{"compound": "hexagonal Ga2SeS", "space_group": "P-6m2", "method": "PBE0@PBE", "calculated bandgap [eV]": 2.72}
{"compound": "C22H8NiO6S12", "space_group": "P21/c", "method": "DD-RSH-CAM", "calculated bandgap [eV]": 1.14}
{"compound": "orthorhombic dimolybdenum carbide", "system": "+1% isotropic strain within the (100) plane", "method": "r²SCAN", "calculated bandgap [eV]": 0.00, "experimental value": "unstrained Mo2C (alpha-Mo2C, orthorhombic, Pbcn): band gap 0 eV (a metal, no gap)"}
{"compound": "monoclinic C13H11Br2N2Sb", "space_group": "Cm", "system": "-0.8% isotropic strain within the (001) plane", "method": "HSE", "calculated bandgap [eV]": 2.99}